With DFT-r2SCAN, we obtain for interstitial B in GeSi3 in P-4m2 (an ordered alloy) (remark: the guest may have taken a host atom's site; this charge state isn't settled) a d_NN(B–Si) at q = +1 of 2.05 Å.